DFT results

r2SCAN meta-GGA gives Li3MgAl4 [P-4m2] an a-axis lattice constant of 4.504 Å and a c-axis length of 6.582 Å.
r2SCAN meta-GGA predicts that TiRh4Zn2Ga [P4/mmm] has an a-axis lattice constant of 4.236 Å and a c-axis length of 6.048 Å.
HSE06 hybrid DFT predicts that a selenium substitutional on fluorine (2-fold site) in a sheet of PtOF₂ (1 in 16) has an a-axis lattice constant of 4.937 Å, a b lattice parameter of 5.002 Å, a vertical height h between the lowest and highest atoms of 5.770 Å, an average distance from the impurity site to the 2 nearest atoms of 2.370 Å and a relative variation of the area per atom of 1.576 %.
r2SCAN meta-GGA gives monoclinic Ti₃Nb₂HfC₆ [C2/m, No. 12] an a-axis lattice constant of 5.439 Å, a b lattice parameter of 9.426 Å and a c-axis length of 5.413 Å.